We ran r2SCAN meta-GGA on LiAuGa2 in Fm-3m and found that its spin polarisation of the current, negative for the minority spin is 0.00 %, its lowest plasma frequency of any direction is 7.34 eV, its highest plasma frequency of any direction is 7.34 eV, its resistivity times mean free path is 11.3 10⁻¹⁶ Ω m², its resistivity times mean free path, along the best axis is 11.3 10⁻¹⁶ Ω m² and its resistivity times mean free path, along the worst axis is 11.3 10⁻¹⁶ Ω m².

We ran r2SCAN meta-GGA on trigonal Hg2Te in P-3m1, trigonal and found that its spin polarisation of the current, negative for the minority spin is 0.00 %, its lowest plasma frequency of any direction is 5.69 eV, its highest plasma frequency of any direction is 6.01 eV, its resistivity times mean free path is 15.6 10⁻¹⁶ Ω m², its resistivity times mean free path, along the best axis is 13.7 10⁻¹⁶ Ω m² and its resistivity times mean free path, along the worst axis is 16.8 10⁻¹⁶ Ω m².

When ε-tantalum(III) nitride in P-62m, hexagonal is calculated with r2SCAN meta-GGA, the spin polarisation of the current, negative for the minority spin is 0.00 %, the lowest plasma frequency of any direction is 3.21 eV, the highest plasma frequency of any direction is 3.26 eV, the resistivity times mean free path is 36.2 10⁻¹⁶ Ω m², the resistivity times mean free path, along the best axis is 34.8 10⁻¹⁶ Ω m² and the resistivity times mean free path, along the worst axis is 39.5 10⁻¹⁶ Ω m².

When tetragonal ZrCr2 in I4_1/amd, tetragonal is calculated with r2SCAN meta-GGA, the spin polarisation of the current, negative for the minority spin is 0.00 %, the lowest plasma frequency of any direction is 2.64 eV, the highest plasma frequency of any direction is 2.93 eV, the resistivity times mean free path is 17.5 10⁻¹⁶ Ω m², the resistivity times mean free path, along the best axis is 15.1 10⁻¹⁶ Ω m² and the resistivity times mean free path, along the worst axis is 19.0 10⁻¹⁶ Ω m².

We ran r2SCAN meta-GGA on orthorhombic HoScNi in Pnma, orthorhombic and found that its spin polarisation of the current, negative for the minority spin is 0.00 %, its lowest plasma frequency of any direction is 2.05 eV, its highest plasma frequency of any direction is 2.96 eV, its resistivity times mean free path is 20.2 10⁻¹⁶ Ω m², its resistivity times mean free path, along the best axis is 14.4 10⁻¹⁶ Ω m² and its resistivity times mean free path, along the worst axis is 25.7 10⁻¹⁶ Ω m².

When cubic Sr2AlWO6 in Fm-3m, cubic is calculated with r2SCAN+rVV10, the spin polarisation of the current, negative for the minority spin is 100 %, the root-mean-square Fermi velocity is 2.51 10⁵ m/s, the lowest plasma frequency of any direction is 2.19 eV, the resistivity times mean free path is 27.7 10⁻¹⁶ Ω m², the resistivity times mean free path, along the best axis is 27.7 10⁻¹⁶ Ω m² and the resistivity times mean free path, along the worst axis is 27.7 10⁻¹⁶ Ω m².

We ran r2SCAN meta-GGA on cubic Ti3Ni20B6 in Fm-3m, cubic and found that its spin polarisation of the current, negative for the minority spin is 0.00 %, its lowest plasma frequency of any direction is 2.45 eV, its highest plasma frequency of any direction is 2.45 eV, its resistivity times mean free path is 15.7 10⁻¹⁶ Ω m², its resistivity times mean free path, along the best axis is 15.7 10⁻¹⁶ Ω m² and its resistivity times mean free path, along the worst axis is 15.7 10⁻¹⁶ Ω m².

When cubic RbHgCdF6 in F-43m, cubic is calculated with r2SCAN meta-GGA, the spin polarisation of the current, negative for the minority spin is -19 %, the lowest plasma frequency of any direction is 2.70 eV, the highest plasma frequency of any direction is 2.70 eV, the resistivity times mean free path is 28.4 10⁻¹⁶ Ω m², the resistivity times mean free path, along the best axis is 28.4 10⁻¹⁶ Ω m² and the resistivity times mean free path, along the worst axis is 28.4 10⁻¹⁶ Ω m².

When tetragonal Lu3Se4 in I4/mmm, tetragonal is calculated with r2SCAN+rVV10, the spin polarisation of the current, negative for the minority spin is 0.00 %, the root-mean-square Fermi velocity is 7.89 10⁵ m/s, the lowest plasma frequency of any direction is 3.29 eV, the resistivity times mean free path is 26.6 10⁻¹⁶ Ω m², the resistivity times mean free path, along the best axis is 24.3 10⁻¹⁶ Ω m² and the resistivity times mean free path, along the worst axis is 32.7 10⁻¹⁶ Ω m².

We ran r2SCAN meta-GGA on beta-MgPd3 in Pm-3m, cubic and found that its spin polarisation of the current, negative for the minority spin is 0.00 %, its lowest plasma frequency of any direction is 5.98 eV, its highest plasma frequency of any direction is 5.98 eV, its resistivity times mean free path is 8.3 10⁻¹⁶ Ω m², its resistivity times mean free path, along the best axis is 8.3 10⁻¹⁶ Ω m² and its resistivity times mean free path, along the worst axis is 8.3 10⁻¹⁶ Ω m².

We ran r2SCAN+rVV10 on trigonal HgSb2 in P-3m1, trigonal and found that its spin polarisation of the current, negative for the minority spin is 0.00 %, its root-mean-square Fermi velocity is 10.50 10⁵ m/s, its lowest plasma frequency of any direction is 5.47 eV, its resistivity times mean free path is 16.8 10⁻¹⁶ Ω m², its resistivity times mean free path, along the best axis is 14.7 10⁻¹⁶ Ω m² and its resistivity times mean free path, along the worst axis is 18.1 10⁻¹⁶ Ω m².

We ran r2SCAN meta-GGA on Cu5Te4 in Pmm2 and found that its spin polarisation of the current, negative for the minority spin is 0.00 %, its lowest plasma frequency of any direction is 2.49 eV, its highest plasma frequency of any direction is 4.61 eV, its resistivity times mean free path is 18.0 10⁻¹⁶ Ω m², its resistivity times mean free path, along the best axis is 13.0 10⁻¹⁶ Ω m² and its resistivity times mean free path, along the worst axis is 42.2 10⁻¹⁶ Ω m².